First-principles data

tetragonal InCrHf2 (P4/mmm) | HISS | near-Fermi-level density of states (DOS, window half-width ≈ 0.4 eV): 0.331 states/eV per atom
monoclinic SnK2Br4 (C2/m), (100)-oriented surface, 12.4 Å thick layer | optB88-vdW | valence band maximum below the vacuum level: 6.4 eV
CoPt4Pd (P4/mmm) | r2SCAN | near-Fermi-level density of states (DOS, window half-width ≈ 0.4 eV): 1.131 states/eV per atom | spin polarization near EF: -27.61 % | highest spin moment of any atom: 2.252 μ_B
monoclinic V2Hf2C3 (C2/m), (001)-oriented surface, 10.0 Å thick layer | HISS (remark: doubtful: it includes the strain energy of another functional's geometry) | surface energy: 1.9 J/m^2